hexagonal Ti3GeC2 [P63/mmc, No. 194] | r2SCAN meta-GGA | isotropic Poisson's ratio 0.205 | elastic constant C12 96.8 GPa | elastic constant C13 97.5 GPa | elastic constant C33 350 GPa | elastic constant C44 138 GPa [experiment: Poisson's ratio = 0.19]
alpha-As2Te3 | r2SCAN meta-GGA | isotropic Poisson's ratio 0.217 | elastic constant C11 24.0 GPa | elastic constant C12 5.4 GPa | elastic constant C13 4.1 GPa | elastic constant C33 32.9 GPa | elastic constant C44 27.2 GPa
γ-TiAl [P4/mmm] | r2SCAN meta-GGA | isotropic Poisson's ratio 0.227 | elastic constant C11 206 GPa | elastic constant C12 62.4 GPa | elastic constant C13 80.6 GPa | elastic constant C33 169 GPa | elastic constant C66 49.3 GPa [experiment: TiAl (γ, P4/mmm): Poisson's ratio = 0.238]